[HSE06] C1 Ga1 Hf2 [P63/mmc], (11-20) surface, 4.9-Å-thick slab (remark: doubtful: it includes the strain energy of another functional's geometry): surface energy per unit area = 2.5 J m-2
[PET-MAD-S 1.6 (machine-learned potential)] Cu2 In2 Sn1 [C2/c], (001) surface, 5.7-Å-thick slab: surface energy per unit area = 0.6 J m-2
[LDA] NbV4W5 [P4/mmm], (110) surface, 8.7 Å film (remark: doubtful: it includes the strain energy of another functional's geometry): surface energy per unit area = 3.4 J m-2
[HSE06] Fe2 Ga1 Mn1 [Fm-3m], (110) surface, 7.9-Å-thick slab (remark: not the ground state; doubtful: it includes the strain energy of another functional's geometry): surface energy per unit area = 1.1 J m-2
[r2SCAN] pyroxene-type BiGaO3, (001) surface, 14.9-Å-thick slab: surface energy per unit area = 1.4 J m-2
[HSE06] Al2 Ga3 In1 N6 [P31m], (10-10) surface, 9.6-Å-thick slab: surface energy per unit area = 2.1 J m-2
[HSE06] Hf1 N1 W1 [P3m1], (11-20) surface, 7.8-Å-thick slab (remark: doubtful: it includes the strain energy of another functional's geometry): surface energy per unit area = 2.5 J m-2
[HSEsol] Al1 F5 V1 [Immm], (001) surface, 3.8-Å-thick slab (remark: doubtful: it includes the strain energy of another functional's geometry): surface energy per unit area = 1.1 J m-2
[HISS] Ru4 Ti5 Zn1 [P4/mmm], (101) surface, 9.0-Å-thick slab (remark: doubtful: it includes the strain energy of another functional's geometry): surface energy per unit area = 3.1 J m-2
[MACE-MPA-0 (machine-learned potential)] baddeleyite (ZrO2), (110) surface, 10.9-Å-thick slab: surface energy per unit area = 1.1 J m-2; vs experiment: ZrO2 (monoclinic, P21/c): mean surface energy = 2.9 J/m² (surface enthalpy, hydrated surface, averaged over facets, calorimetry on nanoparticles)
[HSE06] Ca1 In1 N1 Sr1 [Cmcm], (001) surface, 9.9-Å-thick slab (remark: doubtful: it includes the strain energy of another functional's geometry): surface energy per unit area = 0.6 J m-2
[vdW-DF3-opt1] Cu1 H6 Ir1 K2 [P-3m1], (11-20) surface, 5.6-Å-thick slab (remark: doubtful: it includes the strain energy of another functional's geometry): surface energy per unit area = 0.4 J m-2
[HSE06] Bi1 Br1 O2 Sr1 [P21/m], (010) surface, 10.6-Å-thick slab: surface energy per unit area = 0.5 J m-2
[PBEsol] D019 WIr3 [P63/mmc], (0001) surface, 6.6-Å-thick slab: surface energy per unit area = 2.9 J m-2
[WC] Au8 Pd2 Y1 [C2/m], (100) surface, 7.2-Å-thick slab (remark: doubtful: it includes the strain energy of another functional's geometry): surface energy per unit area = 1.6 J m-2
[vdW-DF2] SrGa5 [P6/mmm], (11-20) surface, 9.1 Å film (remark: doubtful: it includes the strain energy of another functional's geometry): surface energy per unit area = 0.4 J m-2
[HSE06] Mo1 Nb2 [I4/mmm], (100) surface, 8.0-Å-thick slab (remark: doubtful: it includes the strain energy of another functional's geometry): surface energy per unit area = 3.0 J m-2
[PBEsol] Pt1 Sb1 Te1 [P213], (001) surface, 9.8-Å-thick slab: surface energy per unit area = 0.5 J m-2
[HSE06] Ag2 Ba1 In4 Pd1 [R-3m], (10-10) surface, 5.4-Å-thick slab (remark: doubtful: it includes the strain energy of another functional's geometry): surface energy per unit area = 0.7 J m-2
[PBEsol] Ca1 Pt2 [P63/mmc], (10-10) surface, 4.6-Å-thick slab: surface energy per unit area = 1.5 J m-2
[BEEF-vdW] Pt3 V2 Zn1 [P4/mmm], (110) surface, 7.7-Å-thick slab (remark: doubtful: it includes the strain energy of another functional's geometry): surface energy per unit area = 2.2 J m-2
[rMS-RPBEl] Fe1 Pt2 Zr5 [Pbam], (100) surface, 10.7-Å-thick slab (remark: doubtful: it includes the strain energy of another functional's geometry): surface energy per unit area = 1.5 J m-2
[r2SCAN] O1 Sc3 [P6322], (11-20) surface, 13.9-Å-thick slab: surface energy per unit area = 1.6 J m-2
[PET-OMat-S (machine-learned potential)] Mn1 Ta2 W1 [Fm-3m], (110) surface, 11.1-Å-thick slab: surface energy per unit area = 2.7 J m-2
[PET-OMat-S (machine-learned potential)] Ca4 Pb1 Te5 [I4/mmm], (110) surface, 9.5-Å-thick slab: surface energy per unit area = 0.3 J m-2
[PET-OMat-S (machine-learned potential)] Ag2 Pd5 [C2/c], (001) surface, 7.1-Å-thick slab: surface energy per unit area = 1.4 J m-2
[HSE06] Co1 Cu1 O3 [R-3], (11-20) surface, 9.7-Å-thick slab (remark: doubtful: it includes the strain energy of another functional's geometry): surface energy per unit area = -0.4 J m-2
[EAM (force field)] Fe1 Ni6 [I4/mmm], (100) surface, 4.9-Å-thick slab: surface energy per unit area = 2.0 J m-2
[LDA] Hg2 Te5 Zn3 [I-4m2], (100) surface, 8.8-Å-thick slab (remark: doubtful: it includes the strain energy of another functional's geometry): surface energy per unit area = 0.4 J m-2
[PBEsol] Hf2 O6 Ti1 [P42/mnm], (001) surface, 9.4-Å-thick slab: surface energy per unit area = 1.9 J m-2
[optPBE-vdW] tetragonal Cs2AgF4, (100) surface, 11.1-Å-thick slab (remark: doubtful: it includes the strain energy of another functional's geometry): surface energy per unit area = 0.4 J m-2
[HSE06] Al1 Ru3 Ta2 [P4/mmm], (110) surface, 8.8-Å-thick slab (remark: doubtful: it includes the strain energy of another functional's geometry): surface energy per unit area = 2.3 J m-2